## TiW2Ga in P4/mmm
DFT-HSE06 results
calculated band gap: 0.00 eV